{"formula": "an extra W atom in organosilicate glass (SiCOH) with two methyl groups to three Si", "case": "mean over cells' lowest sites", "xc": "r2SCAN+rVV10 on r2SCAN geometries", "remark": "not checked against measurements; the glass is a bond-switching model", "ε(+1/+2) − Ev [eV]": 1.32, "ε(0/+1) − Ev [eV]": 2.64}